## ScInGe$_{2}$O$_{7}$ [C2], Zr replacing Sc (Zr$_\text{Sc}$), 1-in-4 replacement
HSE06 results
theoretical widest gap near the Fermi level: 4.401 eV
theoretical gap between filled and empty levels: 0.000 eV

## MgLaZnIn$_{2}$ [I$\bar{4}$m2]
PET-OMat-S (machine-learned potential) results
elastic constant C44: 29.73 GPa
Poisson's ratio (Hill average): 0.281
longitudinal speed of sound in a polycrystal: 3.780 km/s
transverse speed of sound in a polycrystal: 2.087 km/s
elastic Debye temperature: 236.2 K

## MgNiSi [I4/mmm], Ge replacing Si (Ge$_\text{Si}$), 1-in-10 replacement
HSE06 results
density of states within about 0.4 eV of the Fermi level: 0.335 states/eV per atom

## Hg$_{2}$SeTe [Pmn2$_{1}$], (110) facet, 4.0 Å slab
r2SCAN results
electron affinity: 3.55 eV

## CaAuBi [F-43m], (110) surface, 9.7 Å film
PET-OMAD-S (machine-learned potential) results
surface energy: 0.68 J/m²

## Ti$_{5}$In$_{2}$ [C2/m], neutral H interstitial (H$_\text{i}$), simulation box of 28 atoms
r2SCAN results
largest shift of a host atom: 0.050 Å

## Ga$_{7}$AlP$_{8}$ [Cm], neutral Li interstitial (Li$_\text{i}$), simulation box of 32 atoms
PBEsol results
theoretical widest gap near the Fermi level: 0.521 eV
theoretical gap between filled and empty levels: 0.000 eV

## BaAg$_{2}$InSe$_{4}$ [I$\bar{4}$2m], neutral Ba monovacancy (V$_\text{Ba}$), simulation box of 32 atoms
HSE06 results
remark: doubtful: the average over energy may be far from the value at the Fermi level itself, and can even change the other way
density of states within about 0.4 eV of the Fermi level: 0.251 states/eV per atom

## Sn$_{3}$Ge$_{6}$Si [Cm], Al replacing Ge (Al$_\text{Ge}$) (site 2 of 6), 1-in-18 replacement
optPBE-vdW results
substitution energy: -0.07 eV

## SnGe$_{2}$Si$_{5}$ [Pmm2], neutral Si monovacancy (V$_\text{Si}$) (next to 2 Ge and 2 Si), 32-site supercell, all Δμ = 0 relative to the elemental phases
r2SCAN results
formation energy: 3.13 eV

## Be3Zn2CdSe3Te3 [P31m]
MACE-MPA-0 (machine-learned potential) results
shear modulus (Hill average): 28.52 GPa
Young's modulus (Hill average): 73.49 GPa
highest zone-centre vibration of the computed cell: 477.7 cm⁻¹
energy of mixing from BeCdSeTe and BeZnSeTe in the P3m1 structure: -1.304 meV/atom
Poisson's ratio (Hill average): 0.288
longitudinal speed of sound in a polycrystal: 4.346 km/s

## TaCrP [P-62m]
r2SCAN results
volume: 13.1 Å³ per atom

## Rb4KNaSb2 [P-6m2], Sn substituting for Sb (next to 3 K and 8 Rb), 1 in 8
HSEsol results
remark: doubtful
theoretical widest gap near the Fermi level: 0.229 eV

## MgTi$_{2}$Ir$_{2}$, (101) slab, roughly 11 angstroms thick, using the ordered phase's crystallographic axes, outermost iridium atoms replaced by cobalt
PBEsol results
work function: 3.79 eV

## Pd$_{6}$TeS [Amm2]
HSE06 results
remark: doubtful: it relaxed to a cell whose proportions differ from the given one's by over 8%
density of states within about 0.4 eV of the Fermi level: 0.295 states/eV per atom

## NiPdPt$_{6}$Ge$_{4}$ [Pm]
SOGGA results
remark: doubtful: it relaxed to a cell whose proportions differ from the given one's by over 8%
formation energy: -0.41 eV per atom